Calculated properties

Calculations on Rh$_{2}$W$_{5}$Ta in P$\bar{4}$m2, no. 115 with DFT (PBEsol) yield an atomic volume of 15.5 Å^3/atom.
With DFT (r2SCAN), we obtain for Ag$_{4}$Nb in I4/m, no. 87 an atomic volume of 17.3 Å^3/atom.